First-principles data

At the DFT (r2SCAN) level, Al5InP3As3 [#8] shows a density of 3.495 g/cc, a ⟨d_NN⟩ of 2.404 Å, a lattice constant a of 20.74 Å, a b of 3.989 Å, a length of lattice vector c of 6.912 Å and an angle β between the conventional lattice vectors a and c of 109.5 deg. According to DFT-PBEsol, PbSiGe3C5 [R3m] has a density of 6.703 g/cc, a ⟨d_NN⟩ of 1.968 Å, a lattice constant a of 3.290 Å, a length of lattice vector c of 40.69 Å, a mean separation ⟨d⟩ between silicon and its 4 closest neighbors of 1.959 Å and a mean separation ⟨d⟩ between germanium and its 4 closest neighbors of 1.996 Å. According to DFT-PBEsol, Hf2TiVO8 [#2] has a density of 7.227 g/cc, a ⟨d_NN⟩ of 1.950 Å, a lattice constant a of 4.708 Å, a b of 5.560 Å, a length of lattice vector c of 5.580 Å and a mean separation ⟨d⟩ between titanium and its 6 closest neighbors of 1.971 Å. According to DFT-PBE, rhombohedral lanthanum ferrite [#167] has a density of 6.853 g/cc, a ⟨d_NN⟩ of 2.067 Å, a lattice constant a of 5.535 Å, a length of lattice vector c of 13.30 Å and a mean separation ⟨d⟩ between lanthanum and its 6 closest neighbors of 2.603 Å. As measured, LaFeO3 (orthorhombic, Pnma) has a density of 6.63 g/cm³. At the DFT-PBEsol level, Zn6Se2STe3 [#157] shows a density of 5.445 g/cc, a ⟨d_NN⟩ of 2.438 Å, a lattice constant a of 7.101 Å, a length of lattice vector c of 6.739 Å, a mean separation ⟨d⟩ between selenium and its 4 closest neighbors of 2.493 Å and a mean separation ⟨d⟩ between sulfur and its 4 closest neighbors of 2.372 Å. According to DFT (r2SCAN), ordered YbSe0.25S0.75 [#221] has a density of 8.075 g/cc, a ⟨d_NN⟩ of 2.815 Å, a lattice constant a of 5.629 Å, a mean separation ⟨d⟩ between selenium and its 6 closest neighbors of 2.815 Å and a mean separation ⟨d⟩ between sulfur and its 6 closest neighbors of 2.815 Å. At the DFT-PBE level, Sc2AlN3 [#12] shows a density of 4.178 g/cc, a ⟨d_NN⟩ of 2.151 Å, a lattice constant a of 5.378 Å, a b of 9.310 Å, a length of lattice vector c of 5.357 Å and an angle β between the conventional lattice vectors a and c of 109.6 deg. According to DFT-PBE, NaLi3Nb4O12 [R3] has a density of 4.234 g/cc, a ⟨d_NN⟩ of 1.959 Å, a lattice constant a of 5.283 Å, a length of lattice vector c of 29.56 Å, a mean separation ⟨d⟩ between lithium and its 6 closest neighbors of 2.254 Å and a mean separation ⟨d⟩ between sodium and its 6 closest neighbors of 2.372 Å.